{"formula": "triclinic Ca2 Cu1 F2 O10 Te4", "sg": "P-1, triclinic", "xc": "r2SCAN+U", "formation energy [eV per atom]": -1.9}
{"formula": "HfFe4Pt", "sg": "F-43m", "xc": "r²SCAN", "formation energy [eV per atom]": -0.3}
{"formula": "tetragonal Sr2Au3Zn4Ga intermetallic", "sg": "P-4m2, tetragonal", "xc": "r²SCAN", "formation energy [eV per atom]": -0.5}
{"formula": "tetragonal CrCuAu6 intermetallic", "sg": "P4/mmm, tetragonal", "xc": "r²SCAN", "formation energy [eV per atom]": 0.0}
{"formula": "triclinic PdAu7In4 intermetallic", "sg": "P-1, triclinic", "xc": "r²SCAN", "formation energy [eV per atom]": -0.2}
{"formula": "C36H30N4", "sg": "P-1", "xc": "r2SCAN+rVV10", "formation energy [eV per atom]": 0.0}
{"formula": "C20H17N3O3", "sg": "P1", "xc": "r2SCAN+rVV10", "formation energy [eV per atom]": -0.1}
{"formula": "tetragonal Ca1 Ge1 Te2", "sg": "P4/mmm, tetragonal", "xc": "r2SCAN+rVV10", "formation energy [eV per atom]": -0.9}
{"formula": "orthorhombic MnGaSe3 (manganese gallium selenide)", "sg": "Pnma, orthorhombic", "xc": "r²SCAN", "formation energy [eV per atom]": -0.7}
{"formula": "monoclinic Hf3Ti4Sn2 intermetallic", "sg": "C2/m, monoclinic", "xc": "r²SCAN", "formation energy [eV per atom]": -0.2}
{"formula": "rhombohedral YbCmO4", "sg": "R-3m, rhombohedral", "xc": "r²SCAN", "formation energy [eV per atom]": -2.9}
{"formula": "Mg5Ir4Sn", "sg": "C2/m", "xc": "r²SCAN", "formation energy [eV per atom]": -0.3}
{"formula": "tetragonal YV2Ge2 (yttrium vanadium germanide)", "sg": "I4/mmm, tetragonal", "xc": "r²SCAN", "formation energy [eV per atom]": -0.6}
{"formula": "monoclinic YAgMgTe3 (yttrium silver magnesium telluride)", "sg": "P21/m, monoclinic", "xc": "r2SCAN+rVV10", "formation energy [eV per atom]": -1.0}
{"formula": "orthorhombic Cs2TlP (cesium thallium phosphide)", "sg": "Imm2, orthorhombic", "xc": "r2SCAN+rVV10", "formation energy [eV per atom]": -0.4}
{"formula": "monoclinic La1 Mg1 Mn1 O6 Sn1", "sg": "Pc, monoclinic", "xc": "r2SCAN+U", "formation energy [eV per atom]": -2.6}